Simulation summary

## Ru(0001), with a quarter layer of O in hcp hollows (2×2), Si atom (bonded to H, and to O and 2 Ru of the surface) of intact adsorbed SiH2, coverage 0.99 per nm²
PBEsol ΔSCF on r²SCAN+rVV10 geometries results
remark: not checked against measurements; a bond of the surface opens
core-level Si 2p3/2 binding-energy shift (relative to Si bonded to 2 H in gaseous SiH2, after adding the adsorbate-free surface's work function): -3.39 eV

## the aqueous cleavage of the Hf-O bond of Hf(OH)3-OY(OH)2(H2O) (a cluster model of doped or mixed HfO2) by H2O2 (keeping its O-O bond), 3 further explicit waters, etchant at 1 mol/L, a path on which the metal first binds the new group
ωB97M-V/SMD//B3LYP-D4 results
remark: this method missed its lab check; includes the metal's uptake of water; the metal may hold too few waters; forms with a further bridge, which can be much lower, were left out
Gibbs energy of the product complex relative to the separated reactants (25 °C): -102.9 kJ/mol